First-principles data

When C₁₈H₁₄O₂S₂ (space group P1̄) (at 1 GPa) is calculated with rVV10, the softest optical mode frequency at q = 0 (negative if unstable) is 59.93 1/cm.

We ran HSE on CaYAu₂Sn₂ (space group P3̄m1) and found that its softest optical mode frequency at q = 0 (negative if unstable) is -70.77 1/cm.

When Li3AuCl4 (space group R3m) is calculated with PET-MAD-S 1.6+D3(BJ) (machine-learned potential), the softest optical mode frequency at q = 0 (negative if unstable) is -85.29 1/cm.

We ran HSE06+D3(BJ) on C₃H₆N₂S (space group P2₁/c) (remark: doubtful: the cells may differ in a second way, such as a distortion that only some of them made, so their differences needn't come from the stated change) and found that its softest optical mode frequency at q = 0 (negative if unstable) is -51.90 1/cm.

We ran PET-MAD-S 1.6 (machine-learned potential) on Hg₄SrAs₂ (space group R3̄m) and found that its softest optical mode frequency at q = 0 (negative if unstable) is 33.44 1/cm.

We ran GGA-PBEsol on CaInF6 (space group Fm-3m) and found that its softest optical mode frequency at q = 0 (negative if unstable) is 32.11 1/cm.

When Ca₂IrNi₃P₄ (space group P4̄m2) is calculated with PET-OMat-S (machine-learned potential), the softest optical mode frequency at q = 0 (negative if unstable) is 93.60 1/cm.

We ran GGA-PBEsol on Ir₄AgCu (space group Amm2) and found that its softest optical mode frequency at q = 0 (negative if unstable) is 78.97 1/cm.

We ran MACE-MPA-0 (machine-learned potential) on Co₅Si (space group P3̄m1) and found that its softest optical mode frequency at q = 0 (negative if unstable) is 64.92 1/cm.

We ran GGA-PBEsol on GaAlSe2 (space group I4/mcm) and found that its softest optical mode frequency at q = 0 (negative if unstable) is -50.89 1/cm.

We ran r²SCAN on Ta₃Mn₂Ag (space group P4/mmm) and found that its softest optical mode frequency at q = 0 (negative if unstable) is 70.45 1/cm.

When CoRu₈ (space group I4/mmm) is calculated with GGA-PBEsol, the softest optical mode frequency at q = 0 (negative if unstable) is 144.6 1/cm.

When In₃Ga₃P₅As (space group P3m1) is calculated with GGA-PBEsol, the softest optical mode frequency at q = 0 (negative if unstable) is 35.09 1/cm.

We ran GGA-PBEsol on Al₃In₂N₅ (space group Immm) (lattice parameters set to Sc₃In₂N₅ values) and found that its softest optical mode frequency at q = 0 (negative if unstable) is -249.7 1/cm.

We ran PET-OMat-S (machine-learned potential) on ZrVNi₂Si₄ (space group P4mm) and found that its softest optical mode frequency at q = 0 (negative if unstable) is 148.0 1/cm.

We ran GGA-PBEsol on GaAl₃As₄ (space group R3m) and found that its softest optical mode frequency at q = 0 (negative if unstable) is 53.99 1/cm.

When In₂AlSe₄ (space group I4̄) is calculated with PET-OMat-S (machine-learned potential), the softest optical mode frequency at q = 0 (negative if unstable) is 51.15 1/cm.

We ran MACE-MPA-0 (machine-learned potential) on MoPt₂Co (space group Cmcm) and found that its softest optical mode frequency at q = 0 (negative if unstable) is 66.43 1/cm.

We ran MACE-MPA-0+D3(BJ) (machine-learned potential) on Sr₃Bi₂S₆ (space group R3̄m) and found that its softest optical mode frequency at q = 0 (negative if unstable) is 28.23 1/cm.

When KLaSn2O6 (space group I-42m) is calculated with MACE-MPA-0 (machine-learned potential), the softest optical mode frequency at q = 0 (negative if unstable) is -111.3 1/cm.

We ran SevenNet-0 (machine-learned potential) on Y₂Nb₂SiO₉ (space group C2/m) and found that its softest optical mode frequency at q = 0 (negative if unstable) is 52.82 1/cm.

We ran GGA-PBEsol on BaPbSn2O6 (space group R32) and found that its softest optical mode frequency at q = 0 (negative if unstable) is -72.01 1/cm, its direction-averaged optical dielectric constant is 5.602 and its n_avg (long-wavelength limit, mean over directions) is 2.367.

We ran GGA-PBEsol on Sc₄AuCu₂Ga (space group R3̄m) and found that its softest optical mode frequency at q = 0 (negative if unstable) is 57.79 1/cm.

We ran HSE06+D3 on tellurium hexafluoride (TeF₆) (space group Im3̄m) (at 6 GPa) and found that its softest optical mode frequency at q = 0 (negative if unstable) is -109.2 1/cm.